| compound | symmetry | case | theory | remark | result |
|---|---|---|---|---|---|
| aqueous H⁺ dissociation ([CoF2(H2O)4] = [CoF2(OH)(H2O)]⁻ + 2 H2O + H⁺) | - | - | r²SCAN-D4/SMD//B3LYP-D4 with no outer waters and a literature proton hydration energy | the same calculation in ωB97M-V/SMD missed its lab check; the method's mean absolute error on like measurements is 4.0 log units | acid ionization constant (pK_a) at 25 °C 9.8 |
| Al-terminated L12 Al3Sc(100) roughened by a half-monolayer strip of its own atoms between two straight steps | - | step spacing ≈ 12.3 Å, surface cell area 100 Å² | r2SCAN | not checked against measurements | share of surface-reflected electrons that conserve k∥ 0.35; electron band-switching probability on reflection 0.22 |
| monoclinic HfO2 | P21/c | C on O's site next to a vacancy of O, charge -1, spin 1/2, on the O site with 4 Hf at a mean 2.20 Å and the O site with 3 Hf at a mean 2.08 Å, about C1 symmetry, nucleus: C with 4 Hf at 2.09 to 2.17 Å, part of the defect, 4.36 Å from the atom with the most spin | DD-PBE0 on HSE06 geometries | - | isotropic HFCC for ¹³C 7.45 MHz; b(¹³C) (where A∥ = a + 2b) 4.34 MHz; N↑ − N↓ in the atom's Voronoi cell 0.058 electrons |
| F on O's site in amorphous In-Ga-Zn oxide (In:Ga:Zn = 4:2:3) | - | at an O site originally bonded to In at 2.07 Å, In at 2.10 Å, In at 2.17 Å | HISS | a learned potential made the glass; not checked against measurements; one site in one model | ΔE for filling V_O with ½F2 (q = 0 → +1, E_F = E_CBM, negative if favorable) -4.36 eV; ΔE for filling V_O with ½F2 (q = +2 → +1, E_F = E_CBM, negative if favorable) -4.75 eV |
| low-density non-crystalline InGaZnO4 (mass density 5.53 g/cm³) | - | Zn atom (neighbours O at 1.87 and 1.98 Å; nearest metal Ga at 2.96 Å; 1.67 Å from the defect) with the most spin in its sphere at an O vacancy (charge +1; the missing O was bonded to 2 In, 1 Ga and 1 Zn; nearest metals Zn at 1.7 Å, Ga at 1.9 Å, In at 2.3 Å, In at 2.7 Å and Zn at 3.8 Å) | HSE06 on r²SCAN geometries | a learned potential made the glass; this form is never the stable one in HSE06 | s contribution to the local spin moment in the PAW sphere 0.099 electrons; l = 1 projected spin population in the atom's PAW augmentation sphere 0.070 electrons; l = 2 spin population in the atom's PAW augmentation sphere -0.004 electrons |
| Mg-substituted wurtzite ZnO (50% of all cation sites) with neighboring c-plane cation layers filled one by one | - | supercell of Zn24Mg24O48, σ_ij = 0 for all components | HSE06 | this method missed its lab check | computed E_g (counting any defect levels) 3.36 eV |
| gaseous RuO2(OH) | - | name: hydroxodioxoruthenium | binary-encounter-Bethe (BEB) theory on Hartree-Fock orbitals with an ωB97M-V threshold | not checked against measurements; its ionization threshold is unsure; Hartree-Fock's electronic state may differ from DFT's | σ_ion (total, electron impact, 100 eV) 8.30 Å²; σ_ion (total, electron impact, 200 eV) 7.32 Å²; σ_ion (total, electron impact, 500 eV) 4.68 Å²; σ_ion (total, electron impact, 1000 eV) 2.94 Å² |
| 2×1-reconstructed silicon (001) surface passivated with hydrogen | - | reaction SnCl2(g) + H* → SnHCl2* (insertion in a surface bond) at a surface Si atom, periodic cell with a 2.36 nm² cross section | r²SCAN+rVV10 | its k-points omit Γ, so the gap may be too wide | computed electronic gap of the thin slab model with its surface states prior to the reaction step 1.98 eV; computed thin-slab band gap with surface states for the activated complex 1.35 eV; computed final-state thin-slab band gap (products adsorbed, surface states included) 1.97 eV |
| gaseous ClO⁺ | - | triplet, cation of: chlorine monoxide | ωB97M-V//ωB97X-D3(BJ) | the singlet is spin-contaminated, so the true gap is probably about twice this | electronic energy of the singlet state with respect to the triplet state 0.47 eV |
| magnesium oxide (MgO) | - | Ar interstitial defect | DD-RSH-CAM | the carriers may be the host's own; a lower state may be missing; a charge may not be stable; the host's gap may be too wide; the guest may have taken a host atom's site; this method missed its lab check | triple donor level (3+/2+) above E_v 1.10 eV; triple donor level (3+/2+) below E_c 7.43 eV |
| Rh3ScC | Pm-3m, cubic | r2SCAN lattice parameters and atomic positions | LAK + Boltzmann transport with a constant mean free path | the same calculation in r2SCAN missed its lab check; its Fermi surface is small, so slight doping could change this greatly | ordinary R_H at 295 K (low-field limit, negative if electron-like) -4.31 ×10⁻¹⁰ m³/C |
| gas-phase reaction Zr(OH)2 → Zr(OH) + OH | - | - | r²SCAN-D4//PBE0-D3(BJ) | not checked against measurements; a ground state's spin is unsure | DH_298 (bond dissociation enthalpy) 536.2 kJ/mol |
| cubic zinc sulfide | - | F interstitial defect, ground-state configuration along the migration path | PBEsol | not checked against measurements | isotropic elastic dipole in charge state -1 with the Fermi level at the VBM (positive for lattice expansion) 3.3 eV |
| the reaction CCHC(CC)CHCHCC* → CCHCCHCHCC* + C2* on Ru(0001) precovered with 7.9 O per nm² | - | 1.02 nm² cell | RPBE//rev-vdW-DF2 | the layer rearranges into a higher form than its reference, and a lower one may exist | barrier height from the adsorbed reactant to the transition state 1.45 eV; transition-state energy relative to the separately adsorbed products 0.62 eV; ΔΔE_TS (covered − clean, each vs. gas phase) 3.47 eV |
| the gas-phase dissociation RhCp(NH3) → Rh(NH3) + Cp | - | - | B2GP-PLYP-D3(BJ)//ωB97X-D3(BJ) | not checked against measurements | BDE at 0 K 3.45 eV |
| a-MoO3 with 4.1 OH/nm² (Mo native oxide model) | - | MoCl5 adsorbed on a full inhibitor layer of butanethiol (bound by BuSH + OH* → C4H9S* + H2O; 4.1 per nm²), less one molecule per cell,, lateral cell area: 1.46 nm² | r²SCAN+rVV10 | one patch of a glass that a learned potential made | shortest molybdenum–sulfur distance, from the molecule to an inhibitor 2.89 angstrom; precursor Mo height relative to the top of the undisturbed layer (highest heavy atom) -2.1 angstrom; Bader net charge of the adsorbate -0.14 e |